Calculations on a surface Ru atom (bonded to 9 Ru, and to O of the adsorbate; 1.2 Å below the adsorbate-free surface's top heavy atom; one of 2 alike) beside reacted MoO2Cl2 (split into ClMoO2 (on O and Ru) and Cl (on Ru)) on Ru(0001) with one hcp-bound O atom per four top-layer Ru atoms (2×2 periodicity) (adsorbate coverage of 0.99 per nm²) with r²SCAN ΔSCF on r²SCAN+rVV10 geometries (remark: its lab check passed, but had no case like this; other products may be lower) yield a Ru 3d5/2 binding energy (referenced to the Fermi level, calibrated to one measured line) of 279.92 eV, a Ru 3d5/2 binding energy shift relative to the substrate peak of -0.08 eV, an initial-state contribution to the substrate-referenced ruthenium 3d5/2 binding-energy shift of -0.07 eV and a final-state contribution to the Ru 3d5/2 core-level shift relative to the substrate peak of -0.01 eV.